DFT results

compound, case, theory, nearest-neighbor O-F distance (charge state +3) [angstrom], "O off-site displacement, q = +3 [angstrom]"
rutile magnesium fluoride, substitutional O impurity at the F site (O_F), r2SCAN meta-GGA, 1.43, 1.72